ZrF3 (No. 193) | r²SCAN+rVV10 | calculated density 4.30 g/cc | energy relative to the most stable decomposition products 383 meV/atom | cohesive energy per atom 5.61 eV atom⁻¹ | density of states at the Fermi level 0.02 per eV per atom; vs measured: ZrF3 (phase not stated): density = 4.26 g/cm³
LaNi2Zn (No. 62) | DFT (PBE) | incompressibility 78 GPa
NaLaSb2 (P-62m) | r²SCAN+rVV10 | atomic volume 33.9 Å^3/atom
Li2Sn (No. 225) | DFT (PBE) | magnetic moment 0.00 μB per atom
NiSbTe (No. 198) | r²SCAN+rVV10 | formation energy from the elements -0.22 eV atom⁻¹
MnHfTaO6 (No. 7) | DFT (PBE) | formation energy from the elements -2.67 eV atom⁻¹
HoTh2As3 (No. 139) | DFT (r2SCAN) | formation energy from the elements -1.66 eV atom⁻¹
Ti2FeRu (Fm-3m) | DFT (r2SCAN) | magnetic moment 0.00 μB per atom
Cs2SrI2Cl2 (No. 139) | an optimally tuned hybrid (PBE-based, with a spin-orbit correction) | computed band gap indirectness (E_dir − E_g) from the optimally tuned hybrid 0.00 eV
Ac2MoH6 (Fm-3m) | DFT (r2SCAN) | formation energy from the elements -0.51 eV atom⁻¹
Eu2Mg (No. 140) | DFT (PBE) | largest site-resolved magnetic moment 7.03 μB | spontaneous magnetization 1.58 T | magnitude of the spin polarisation P at the Fermi energy 57 % | energy gain of the FM state over the most stable alternative spin configuration 4 meV per magnetic atom
MnB2O4 (Ama2) | r²SCAN+U | energy gain of the FM state over the most stable alternative spin configuration -7 meV per magnetic atom
Cs2CaBr4 (No. 139), nonmagnetic calculation | r²SCAN+rVV10 | atomic volume 40.3 Å^3/atom
tetragonal Cu2CdGeSe4 | r²SCAN+rVV10 | magnetic moment 0.00 μB per atom
G-phase V6Ni16Si7, double counting: fixed, kelvin: 600 | PBEsol+DMFT at 600 K with a fixed double counting, paramagnetic | band gap of the paramagnetic state from DMFT 0.0 eV | m*/m_band (DMFT) 1.7 | electronic specific heat coefficient γ per formula unit from dynamical mean-field theory 104.8 mJ/(mol K²) | largest dynamically screened local magnetic moment along a single axis in the paramagnetic phase (DMFT) 1.0 μB | largest equal-time local moment along one axis in DMFT 2.15 μB
Cs2TiNbSe6 (No. 8) | r²SCAN+rVV10 | magnetic moment 0.00 μB per atom
Cs2PtAs2 (No. 63) | hybrid DFT (HSE06) | computed minimum direct band gap 1.78 eV
IrInSn (P4/nmm), no spin | DFT (r2SCAN) | calculated density 11.02 g/cc | cohesive energy per atom 4.55 eV atom⁻¹ | density of states at the Fermi level 0.47 per eV per atom
B2H5Cl (No. 11) | r²SCAN+D4 | calculated density 1.11 g/cc
Cs4Hg2Pb9 (No. 107) | DFT (r2SCAN) | computed band gap 0.70 eV
Ba2IrO4 (I4/mmm) | r²SCAN+rVV10 | calculated density 8.29 g/cc | energy relative to the most stable decomposition products 7 meV/atom | cohesive energy per atom 5.54 eV atom⁻¹ | density of states at the Fermi level 0.39 per eV per atom
Ti3VGa4 (P4/mmm) | DFT (PBE) | atomic volume 15.3 Å^3/atom
Ni2NbGe (No. 225) | DFT (r2SCAN) | shear modulus of elasticity 19 GPa | Young's modulus 55 GPa
NdSn5Sb4 (No. 166) | DFT (PBEsol) (remark: 4f levels left out) | computed band gap 0.00 eV